Calculated properties

formula & symmetry & functional & result \\
\hline
NiRh4Ga3 & Pmmm & DFT-r2SCAN & unscreened Drude plasma energy 3.59 eV; minimum principal-axis bare plasma energy ħω_p,min 3.21 eV; first (lowest) plasmon energy 19.71 eV; opaque-surface solar absorptance α_sol 44 %; luminous transmittance of a 10 nm thick film 21 %; width of the hyperbolic region 0.00 eV \\
La4CuIn12 & Im-3m & DFT-r2SCAN & unscreened Drude plasma energy 3.70 eV; first (lowest) plasmon energy 11.73 eV; plasmonic FOM (−Re ε/Im ε) at 633 nm 0.86; opaque-surface solar absorptance α_sol 29 %; luminous transmittance of a 10 nm thick film 24 %; average interband ε₂ between 800 and 2500 nm 58 \\
Sr3Ir4Sn4 & I-43m & DFT-r2SCAN & unscreened Drude plasma energy 2.12 eV; first (lowest) plasmon energy 12.43 eV; opaque-surface solar absorptance α_sol 54 %; luminous transmittance of a 10 nm thick film 35 %; average interband ε₂ between 800 and 2500 nm 22 \\
SrCaIr4 & F-43m & DFT-r2SCAN & unscreened Drude plasma energy 3.73 eV; first (lowest) plasmon energy 7.09 eV; plasmonic FOM (−Re ε/Im ε) at 633 nm 0.41; opaque-surface solar absorptance α_sol 32 %; luminous transmittance of a 10 nm thick film 14 %; average interband ε₂ between 800 and 2500 nm 48 \\
LaCu2AlGe & P4/nmm & DFT-r2SCAN & unscreened Drude plasma energy 4.80 eV; minimum principal-axis bare plasma energy ħω_p,min 4.39 eV; first (lowest) plasmon energy 14.37 eV; opaque-surface solar absorptance α_sol 43 %; luminous transmittance of a 10 nm thick film 30 %; width of the hyperbolic region 0.00 eV \\
Y2MgPd2 & P4/mbm & DFT-r2SCAN & unscreened Drude plasma energy 3.89 eV; minimum principal-axis bare plasma energy ħω_p,min 3.25 eV; first (lowest) plasmon energy 10.86 eV; plasmonic FOM (−Re ε/Im ε) at 633 nm 0.44; opaque-surface solar absorptance α_sol 37 %; luminous transmittance of a 10 nm thick film 35 % \\
Ba2Au5In3 & P-4m2 & DFT-r2SCAN & unscreened Drude plasma energy 4.23 eV; minimum principal-axis bare plasma energy ħω_p,min 2.32 eV; first (lowest) plasmon energy 8.66 eV; plasmonic FOM (−Re ε/Im ε) at 633 nm 0.64; opaque-surface solar absorptance α_sol 38 %; luminous transmittance of a 10 nm thick film 31 % \\
HfRh7As2 & I4/mmm & DFT-r2SCAN & unscreened Drude plasma energy 3.98 eV; minimum principal-axis bare plasma energy ħω_p,min 2.81 eV; first (lowest) plasmon energy 19.07 eV; opaque-surface solar absorptance α_sol 40 %; luminous transmittance of a 10 nm thick film 19 %; width of the hyperbolic region 0.00 eV \\
Sr6ZnIn5 & Cmmm & DFT-r2SCAN & unscreened Drude plasma energy 4.63 eV; minimum principal-axis bare plasma energy ħω_p,min 3.92 eV; first (lowest) plasmon energy 10.05 eV; plasmonic FOM (−Re ε/Im ε) at 633 nm 0.62; opaque-surface solar absorptance α_sol 34 %; luminous transmittance of a 10 nm thick film 35 % \\
CaMg9Au2 & I41/amd & DFT-r2SCAN & unscreened Drude plasma energy 3.79 eV; minimum principal-axis bare plasma energy ħω_p,min 2.95 eV; first (lowest) plasmon energy 9.89 eV; plasmonic FOM (−Re ε/Im ε) at 633 nm 1.4; opaque-surface solar absorptance α_sol 22 %; luminous transmittance of a 10 nm thick film 28 % \\
La6GaSi2 & Immm & DFT-r2SCAN & unscreened Drude plasma energy 1.59 eV; minimum principal-axis bare plasma energy ħω_p,min 1.29 eV; first (lowest) plasmon energy 12.29 eV; plasmonic FOM (−Re ε/Im ε) at 633 nm 0.13; opaque-surface solar absorptance α_sol 41 %; luminous transmittance of a 10 nm thick film 23 % \\
Sr2Pd6BP & R-3m & DFT-r2SCAN & unscreened Drude plasma energy 2.87 eV; minimum principal-axis bare plasma energy ħω_p,min 2.65 eV; first (lowest) plasmon energy 11.67 eV; plasmonic FOM (−Re ε/Im ε) at 633 nm 0.01; opaque-surface solar absorptance α_sol 46 %; luminous transmittance of a 10 nm thick film 35 % \\
CaPt2B & P6_222 & DFT-r2SCAN & unscreened Drude plasma energy 3.29 eV; minimum principal-axis bare plasma energy ħω_p,min 2.59 eV; first (lowest) plasmon energy 11.05 eV; opaque-surface solar absorptance α_sol 44 %; luminous transmittance of a 10 nm thick film 25 %; width of the hyperbolic region 0.00 eV \\
ScZnGe & Pnma & DFT-r2SCAN & unscreened Drude plasma energy 3.20 eV; minimum principal-axis bare plasma energy ħω_p,min 3.00 eV; first (lowest) plasmon energy 15.49 eV; opaque-surface solar absorptance α_sol 47 %; luminous transmittance of a 10 nm thick film 24 %; width of the hyperbolic region 0.00 eV \\
ScPd12Sn3 & P4/mmm & DFT-r2SCAN & unscreened Drude plasma energy 2.45 eV; minimum principal-axis bare plasma energy ħω_p,min 1.98 eV; plasmonic FOM (−Re ε/Im ε) at 633 nm 0.15; opaque-surface solar absorptance α_sol 38 %; luminous transmittance of a 10 nm thick film 15 %; width of the hyperbolic region 0.00 eV \\
La3PtGa10 & Pmmm & DFT-r2SCAN & unscreened Drude plasma energy 3.18 eV; minimum principal-axis bare plasma energy ħω_p,min 1.98 eV; first (lowest) plasmon energy 13.64 eV; opaque-surface solar absorptance α_sol 44 %; luminous transmittance of a 10 nm thick film 21 %; width of the hyperbolic region 0.00 eV \\